Compound & System & Method & Remark & Result \\
\hline
wurtzite ZnO:Zr with 4.17% cation-site substitution and 4.17% of cation sites vacant for charge compensation & no applied stress, one SQS realization with cell contents Zn44Zr2O48, uniformly poled (one domain) & r²SCAN+rVV10 & not checked against measurements & C11 184 GPa; C12 116 GPa; C13 103 GPa; C33 167 GPa; C44 34 GPa \\
polar orthorhombic (Pca21) ZrO2 with Mg on 3.12% of the cation sites, compensating vacancies on 1.56% of the O sites and uncompensated vacancies on 1.56% of the O sites & stress-free, one quasi-random Zr31MgO62 cell, single domain, axis 1 the long one and 3 along the polarization as counted from fluorite & HSE & not checked against measurements & C11 331 GPa; C22 382 GPa; C33 383 GPa; C23 126 GPa; C13 97 GPa; C12 127 GPa \\
La/H co-substituted polar orthorhombic Hf0.5Zr0.5O2, La at 6.25% of the cation sublattice and H at 3.12% of the anion sublattice & σ = 0, Hf15Zr15La2O62H2 SQS (one configuration), monodomain, direction 1 = longest axis, direction 3 = +P defined from the fluorite structure & GGA-PBEsol & not checked against measurements & C11 348 GPa; C22 361 GPa; C33 352 GPa; C23 125 GPa; C13 110 GPa; C12 141 GPa \\
wurtzite GaN with Be on 4.17% of the cation sites and Si on 4.17% of the cation sites & stress-free, one quasi-random Ga44Be2Si2N48 cell, single domain & r²SCAN & not checked against measurements & C11 367 GPa; C12 131 GPa; C13 94 GPa; C33 403 GPa; C44 100 GPa \\
wurtzite GaN with Lu on 33.3% of the cation sites & (0001) film at +2% biaxial strain, one quasi-random Ga32Lu16N48 cell, single domain & DFT-LDA & not checked against measurements & C11 249 GPa; C12 124 GPa; C13 118 GPa; C33 196 GPa; C44 79 GPa \\
polar o-HfO2 (Pca21) with 12.5% La on the cation sublattice, 3.12% compensating vacancies on the O sublattice and sequential dopant filling of neighboring cation planes normal to the a axis & mechanically free, Hf28La4O62 cell, monodomain, long axis as 1, polarization as 3, sign of P taken from the fluorite reference & r²SCAN+rVV10 & not checked against measurements & C11 353 GPa; C22 376 GPa; C33 373 GPa; C23 133 GPa; C13 118 GPa; C12 146 GPa \\
ZrO2:Ga (Pca2₁, 12.5% cation-site substitution, 3.12% of O sites vacant for charge balance) & (111)-oriented film, ε = 0% (biaxial), one Zr28Ga4O62 special quasirandom structure, monodomain, x1 along the long cell axis, x3 along P referenced to fluorite & r²SCAN+rVV10 & not checked against measurements; the polar phase is strongly distorted & C11 291 GPa; C22 359 GPa; C33 368 GPa; C23 128 GPa; C13 92 GPa; C12 129 GPa \\
polar o-Hf0.5Zr0.5O2 co-doped on the cation sublattice with Sr (3.12%) and Ta (6.25%) & σ = 0, Zr15Hf14Ta2SrO64 SQS (one configuration), monodomain, direction 1 = longest axis, direction 3 = +P defined from the fluorite structure & DFT-LDA & not checked against measurements & C11 401 GPa; C22 393 GPa; C33 371 GPa; C23 134 GPa; C13 129 GPa; C12 166 GPa \\
polar o-HfO2 co-doped on the cation sublattice with Mg (6.25%) and W (6.25%) & σ = 0, Hf28Mg2W2O64 SQS (one configuration), monodomain, direction 1 = longest axis, direction 3 = +P defined from the fluorite structure & r²SCAN+rVV10 & not checked against measurements & C11 362 GPa; C22 394 GPa; C33 388 GPa; C23 125 GPa; C13 101 GPa; C12 138 GPa \\
wurtzite ZnS with Mg on 25% of the cation sites & stress-free, one quasi-random Zn36Mg12S48 cell, single domain & r²SCAN & not checked against measurements & C11 115 GPa; C12 56 GPa; C13 45 GPa; C33 131 GPa; C44 26 GPa \\